Task: estimate the LDA result for rhenium nitride tetrachloride (ReNCl4) (space group I4) (at 2 GPa) (remark: without LO-TO splitting).
Answer: highest zone-center phonon frequency 979 cm-1